Computed values

antipolar orthorhombic (Pbca) HfO2 with Ce on 6.25% of the cation sites, clamped to the polar phase's (001) plane at +2% biaxial strain, in its own lowest orientation, one quasi-random Hf30Ce2O64 cell by r²SCAN+rVV10 → Bader charge of Ce (average) 2.41 e, Bader charge of Hf (average) 2.73 e, Bader charge of O (average) -1.36 e
Ce-doped tetragonal Hf0.5Zr0.5O2 (P42/nmc) with 6.25% of the cation sites substituted, clamped to the polar phase's (111) plane at +1% biaxial strain, in its own lowest orientation, one quasi-random Hf15Zr15Ce2O64 cell by r²SCAN+rVV10 → Bader charge of Ce (average) 2.42 e, Bader charge of Hf (average) 2.74 e, Bader charge of Zr (average) 2.70 e, Bader charge of O (average) -1.35 e
polar Pca2₁ phase of ZrO2 with 6.25 cat.% Ce, (001) film at -2% biaxial strain, one quasi-random Zr30Ce2O64 cell by r²SCAN+rVV10 → Bader charge of Ce (average) 2.41 e, Bader charge of Zr (average) 2.69 e, Bader charge of O (average) -1.33 e